Computed values

compound	space group	case	method	cell volume per atom [Å^3/atom]
RhPt2Zn	Cmmm	-1.5% biaxial strain in the (001) plane	PET-OMat-S (machine-learned potential)	14.5
FeGa3Mn3Ni3Ru2	Imm2	-	r2SCAN+rVV10	12.3